According to rigid-ion Morse (force field), BaSr3Zn4O8 (space group Pm) has a transverse sound velocity v_t of the polycrystalline aggregate of 2.615 km s⁻¹ and a Debye temperature from elastic constants of 358.6 K.
Experimentally, ZnO (hexagonal, P63mc) has a band gap of 3.3 eV. At the DFT (PBEsol) level, rock-salt ZnO (space group Fm3̄m) shows a theoretical lowest direct bandgap of 2.322 eV.
According to HSE06 hybrid DFT, the Ta-Cr compound Ta₄Cr (space group R3̄m) has a volume of 16.8 Å3/atom.
At the HSE06 hybrid DFT level, ZrMoSe₃Te (space group P3m1) (at 1 GPa) shows a theoretical electronic band gap of 0.00 eV.
At the PBEsol on HSE06 bands + spin-orbit coupling level, beryllium zinc sulfide (BeZnS₂) (space group P4̄m2) (+1.5% biaxial strain in the (001) plane) shows a directionally averaged electron mobility at room temperature of 99.70 cm²/(V s), an electron mobility μ_n (avg. in strained plane, T = 300 K) of 124.6 cm²/(V s), a cross-plane electron mobility (normal to the strained plane, 300 K) of 49.82 cm²/(V s), a direction-averaged hole drift mobility at room temperature of 68.95 cm²/(V s), an average hole mobility in the strained plane at room temperature of 69.44 cm²/(V s) and a hole mobility perpendicular to the strained plane at room temperature of 67.96 cm²/(V s).
At the MACE-MPA-0 (machine-learned potential) level, BaCa2LaNi (space group P4/mmm) shows a formation enthalpy of -0.07 eV per atom.
According to DFT (PBEsol), indium aluminum nitride (InAl₂N₃) (space group P3̄m1) has a volume of 9.7 Å3/atom.
According to r2SCAN meta-GGA, lithium silver germanide (LiAg₂Ge) (space group Fm3̄m) has a near-Fermi-level density of states (DOS, window half-width ≈ 0.2 eV) of 0.237 states/eV per atom, a Fermi velocity averaged over the Fermi surface of 10.83 10⁵ m/s, an intraband plasma frequency ω_p (isotropic average) of 6.720 eV and a direction-averaged ρλ of 11.84 10⁻¹⁶ Ω m².
According to HSEsol, calcium scandium selenide (Ca₂ScSe₃) (space group C2/m) has a near-Fermi-level density of states (DOS, window half-width ≈ 0.4 eV) of 0.306 states/eV per atom.
At the MS0 level, the Rh-Au-Al compound Rh₃AuAl₄ (space group P4/mmm) (remark: doubtful: it includes the strain energy of another functional's geometry) shows a formation enthalpy of -1.04 eV per atom.
According to B1WC, InAl2P2As (space group P3m1) (+3% biaxial strain in the (10-10) plane) has a theoretical electronic band gap of 1.25 eV.
According to DFT (PBEsol), Li₄S₃OH₄ (space group Pm) has a hole eff. mass (directional harmonic avg.) of 0.866 m₀ and a highest phonon frequency at q = 0 for the cell used in the calculation of 3583 cm-1.
At the r2SCAN+D3(BJ) level, strontium indium selenide (SrIn₂Se₄) (space group I422) (remark: doubtful) shows an electron band mass of 0.24 m₀.
According to r2SCAN meta-GGA, the Ti-Au compound Ti₃Au (space group P4/mmm) has a lowest zone-centre optic mode frequency (negative when imaginary) of 102.2 cm-1.
According to r2SCAN meta-GGA, Ag₂HgCl₂Br₂ (space group C2) (remark: without LO-TO splitting) has a highest optical phonon frequency at Γ of 217 cm-1.
At the DFT (PBEsol) level, BeZn₄SeTe₄ (space group Imm2) (+1.5% biaxial strain in the (100) plane, other dimensions held) (remark: doubtful) shows a mean clamped-ion dielectric constant of 8.519 and a n_avg (long-wavelength limit, mean over directions) of 2.919.
According to DFT-LDA, Ca2Hg2SiGe (space group P-6m2) has an elastic tensor component C33 of 55.85 GPa, an elastic tensor component C44 of 32.11 GPa, a Voigt-Reuss-Hill Poisson ratio ν_VRH of 0.250, a polycrystalline longitudinal sound velocity of 3.787 km s⁻¹, a transverse sound velocity v_t of the polycrystalline aggregate of 2.185 km s⁻¹ and a Debye temperature from elastic constants of 256.3 K.
According to GFN1-xTB (tight binding), lead cadmium telluride (Pb₃CdTe₄) (space group Cmmm) has a volume of 29.8 Å3/atom.
At the PET-MAD-S 1.6 (machine-learned potential) level, the Ca-Pd-Zn compound CaPd₂Zn₂ (space group I4/mmm) (remark: without LO-TO splitting) shows a highest optical phonon frequency at Γ of 193 cm-1.
According to PBEsol on HSE06 bands + spin-orbit coupling, ordered AlP₀.₅As₀.₅ (space group R3m) (+2.25% biaxial strain in the (0001) plane) (remark: doubtful) has a direction-averaged hole drift mobility at room temperature of 226.2 cm²/(V s) and an average hole mobility in the strained plane at room temperature of 112.6 cm²/(V s).
At the PET-OMat-S (machine-learned potential) level, Cd₄ZnS₂Se₃ (space group Imm2) (remark: without LO-TO splitting) shows a highest optical phonon frequency at Γ of 285 cm-1.
At the DFT (PBEsol) level, Mg2Zn4Se3S2Te (space group P1) shows a hole eff. mass (directional harmonic avg.) of 0.350 m₀, a Hill shear modulus of 22.29 GPa, a Hill-averaged Young's modulus of 59.40 GPa, a highest phonon frequency at q = 0 for the cell used in the calculation of 345.1 cm-1, an energy of mixing ΔE_mix (reference states: Mg₂Zn₄S₅Te and Mg₂Zn₄Se₅Te, both in space group P3) of 5.985 meV/atom and a Voigt-Reuss-Hill Poisson ratio ν_VRH of 0.332.
At the HSE06 hybrid DFT level, Cs₂CaCl₂I₂ (space group I4/mmm) (+3% uniaxial strain along [100], other dimensions held) shows a theoretical lowest direct bandgap of 5.308 eV.
According to HSEsol+SOC, Ba₂CaSeO₆ (space group Fm3̄m) has a theoretical electronic band gap of 4.38 eV.